- ZnInPS (R3m, #160): HSE06 hybrid DFT computed E$_g$ 1.68 eV
- half-Heusler LiCdSb: r2SCAN+rVV10 computed E$_g$ 0.81 eV
- Be6Ge2SiO12 (P-1): HSE06 hybrid DFT computed E$_g$ 6.56 eV
- Ag$_2$BeSiSe$_4$ (I$\bar{4}$2m, #121): revTPSS computed E$_g$ 0.82 eV
- rhenium osmium silicide ReOs$_3$Si$_4$ (R3, #146): r2SCAN meta-GGA computed E$_g$ 0.00 eV
- Fe2Pd (Fd-3m): r2SCAN meta-GGA computed E$_g$ 0.00 eV
- Zn(OH)2·H2O (Cc): DD-r2SCANH with spin-orbit coupling computed E$_g$ 7.88 eV
- Cs$_8$TlPb$_6$BiO$_{12}$ (P1, #1): HSE06 hybrid DFT computed E$_g$ 2.21 eV
- TlCdAsSe$_3$ (Pmn2$_1$, #31): HSE06 hybrid DFT computed E$_g$ 2.00 eV
- ordered Hg$_{0.25}$Zn$_{0.75}$Te (Pmn2$_1$, #31): DD-r2SCANH with spin-orbit coupling computed E$_g$ 1.54 eV
- MgCdI4 (P-3m1): r2SCAN+rVV10 computed E$_g$ 2.86 eV
- MgBeSi$_2$As$_4$ (I$\bar{4}$, #82): G0W0 with spin-orbit coupling computed E$_g$ 1.98 eV